AlNbO4 (Cmmm), biaxially strained by -1% in the (001) plane | HSE06@PBE | calculated bandgap energy: 3.4 eV
TiSnSSe3, sheet, uniaxial strain εxx = -1%, x ∥ shortest lattice vector | PBE | ΔE vs. the undeformed cell: 0.845 meV/atom | uniaxial membrane stress (negative in compression): -0.667 N/m
CoAuCu2Zn4 (Pmmm) | TPSS (remark: doubtful: it includes the strain energy of another functional's geometry) | enthalpy of formation: -0.1 eV/atom
10H-ZnS (P63mc), biaxially strained by +1.5% in the (10-10) plane | PBE | electron band mass: 0.17 m_e; vs measured: unstrained ZnS (phase not stated): electron mass = 0.27 m_e (300 K, zincblende and wurtzite not distinguished)